DFT results

Q: What does r2SCAN meta-GGA give for Au1 Ga3 Y2 Zn4 [P-4m2]?
A: The bulk modulus B is 92 GPa.

Q: What does r²SCAN+rVV10 give for C6H8MnO4 [C2/c]?
A: The electron effective mass m* is 6.40 mₑ.

Task: estimate the r²SCAN+U result for Cl6 K1 Pu1 Sc1 [P-31c].
Answer: net magnetization 0.25 T

Task: estimate the r2SCAN meta-GGA result for ZrTi2O [Cmmm].
Answer: heat of formation -1.56 eV/atom

Q: What does r2SCAN meta-GGA give for Ac1 Al3 Ca1 O7 [P21]?
A: The bulk modulus B is 116 GPa.

Q: What does r2SCAN meta-GGA give for Fe1 La2 [Pnma]?
A: The Fermi-level DOS projected onto La 5d orbitals (per eV per La atom) is 0.72, the Fermi-level DOS projected onto La 4f orbitals (per eV per La atom) is 0.085 and the Fermi-level DOS projected onto Fe 3d orbitals (per eV per Fe atom) is 0.55.

Task: estimate the r²SCAN shifted to the HSE06 gap result for O4 Pd1 Te1 [Pbcn].
Answer: calculated E_onset − Eg 0.04 eV, photon energy at which the direct absorption coefficient reaches 10 μm⁻¹ 1.62 eV, direct optical absorption coefficient α at λ = 589 nm 38 per μm and theoretical maximum power conversion efficiency of a 0.5 μm thick solar cell from direct absorption 31.3 %

Q: What does HSE06 hybrid DFT give for Cu1 Na1 Te3 U1 [Cmcm]?
A: The calculated electronic band gap is 1.50 eV.